Calculated properties

Task: estimate the Boltzmann equation in r²SCAN+rVV10 result for rhombohedral CdZnTeSe in #160.
Answer: proportion of κ$_{L}$ due to wave-like phonon tunnelling at room temperature (Boltzmann equation, r2SCAN) 1.06 %, ratio of maximum to minimum directional lattice thermal conductivity at room temperature from the Boltzmann transport equation with the r2SCAN functional 1.13, 300 K lattice thermal conductivity (LTC) in the lowest-κ direction from r2SCAN Boltzmann transport calculations 6.23 W/(m K), mean relative phonon linewidth at room temperature (dispersion-corrected r2SCAN) 1.9 % and average κ$_{L}$ at room temperature (BTE, r2SCAN) 6.76 W/(m K)

Task: estimate the r²SCAN+rVV10 result for triclinic Mg$_{3}$Cd$_{5}$Sb$_{8}$ (magnesium cadmium antimonide) in #1.
Answer: enthalpy of formation -0.2 eV atom⁻¹

Task: estimate the Boltzmann equation in PET-MAD, on a structure that the potential relaxed and DFT didn't result for trigonal AgBaCuSiTe$_{4}$ in #144 (temperature: 300).
Answer: wave-like tunneling fraction of κ$_{L}$ at room temperature from the Boltzmann transport equation with a machine learning potential 26.15 %, relative contribution of four-phonon processes to the scattering of heat-carrying modes at room temperature, from the Boltzmann transport equation with a machine-learned potential 11.7 %, cutoff MFP giving half of the total lattice thermal conductivity at room temperature by the BTE with a machine-learned force field 34.6 nm, lattice thermal conductivity κ$_{a}$ at room temperature (Boltzmann transport, ML potential) 0.59 W/(m K), bb component of the lattice thermal conductivity tensor at room temperature (BTE with MLIP force constants) 0.59 W/(m K) and lattice thermal conductivity along [001] at room temperature obtained by solving the BTE with MLIP force constants 0.58 W/(m K)

Q: What does r2SCAN give for monoclinic Pr$_{2}$BC$_{2}$ in #12?
A: The volume is 17 Å3/atom.

Task: estimate the r²SCAN+U result for FeInF5 in C2/c.
Answer: bulk elastic modulus 97 GPa

Task: estimate the r2SCAN result for trigonal Co$_{2}$NiGe$_{6}$ (cobalt nickel germanide) in #164.
Answer: volume 15 Å3/atom

Task: estimate the PBEsol result for rhombohedral Mg$_{2}$HfTiN$_{4}$ (magnesium hafnium titanium nitride) in #166.
Answer: elastic shear modulus 148 GPa and E 357 GPa

Q: What does r²SCAN+rVV10 give for the (310) surface of SrWO4 in I41/amd?
A: The surface energy is 0.6 J/m2.

Task: estimate the r²SCAN, from the optical spectrum result for rhombohedral BaY$_{3}$Te$_{4}$ (barium yttrium telluride) in #166.
Answer: plasma frequency of the Drude term 3.98 eV

Task: estimate the PBE0 result for M'-YTaO4 in P2/c.
Answer: magnetization M 0.0 μB per atom

Task: estimate the r2SCAN result for orthorhombic Be$_{6}$SiO$_{8}$ in #31.
Answer: ρ 3.05 g/cm³, decomposition energy ΔE$_{d}$ (compound minus competing phases) 50 meV per atom and E$_{coh}$ 6.29 eV atom⁻¹

Task: estimate the isotropic Eliashberg theory in r²SCAN result for hexagonal Ti$_{6}$Ru$_{6}$AsP$_{5}$ in #189 (spin-orbit: if heavy).
Answer: T$_{c}$ (isotropic Migdal–Eliashberg) 29.9 K

Q: What does linear response in PBEsol give for rock-salt ScSe in Fm-3m?
A: The dimensionless e-ph coupling constant is 0.96.

Task: estimate the r²SCANh result for trigonal Cu$_{2}$SnSiS$_{4}$ in #152.
Answer: volume 20 Å3/atom

Task: estimate the HSE06 result for YBiTeO6 in P212121.
Answer: theoretical direct gap E$_{g}$^dir 4.26 eV

Q: What does r2SCAN give for tetragonal dicobalt boride (312) in #140?
A: The surface energy is 2.8 J/m2.